Computed values

At the PBE level, MnNiP in #189 shows a density of states within about 0.2 eV of the Fermi level of 0.644 states/eV per atom, a spin polarisation near the Fermi level of -55.16 % and a largest spin moment on one atom of 2.434 μB.

According to PET-MAD-S 1.6+D3(BJ) (machine-learned potential), WSSe in #164 ((0001)-plane biaxial strain: -2%) has an energy relative to the unstrained cell of 13.29 meV/atom and a mean in-plane stress, positive in tension of -5.607 GPa.

At the PBE+D3(BJ) level, B4N3As in P-6m2 shows a density of 2.912 g/cm³, a mean distance to the nearest neighbour of 1.621 Å, a lattice constant a of 2.807 Å, a lattice constant c of 13.38 Å and a mean distance from the As site to its 3 nearest neighbours of 1.621 Å.

At the HSE06@PBE level, a 2D sheet of calcium diiodide (CaI2) (using the PbI2 cell parameters) shows an ionization potential of 7.38 eV.

At the rigid-ion Morse (force field) level, SnSiO4 in #113 ((001)-plane biaxial strain: +1.5%) shows an energy relative to the unstrained cell of 5.983 meV/atom and a mean in-plane stress, positive in tension of 6.064 GPa.

At the r2SCAN level, K2Pb2Si2O7 in P-3 shows a calculated smallest direct gap of 3.667 eV.

At the PBE level, V3Hf2Ta3C8 in #6 ((100)-plane biaxial strain: +2%) (remark: doubtful) shows an energy relative to the unstrained cell of 15.85 meV/atom.

According to LDA, Ir3Co7 in #156 (external pressure of 5 GPa) has a magnetic moment of 1.09 μB/atom.